{"compound": "Re3K2C2N2Se5", "space_group": "P21/c", "method": "r²SCAN", "formation energy [eV per atom]": -0.56}
{"compound": "TiPr3Sb5", "space_group": "P63/mcm", "method": "r2SCAN+rVV10", "formation energy [eV per atom]": -1.09}
{"compound": "AuCoLaGe2", "space_group": "I-4m2", "method": "r²SCAN", "formation energy [eV per atom]": -0.57}
{"compound": "K4I3Cl", "space_group": "Cmmm", "method": "r2SCAN+rVV10", "formation energy [eV per atom]": -1.82}